Calculated properties

Li3AgO2 (Ibam) by DFT (r2SCAN) → volume 10 Å³ per atom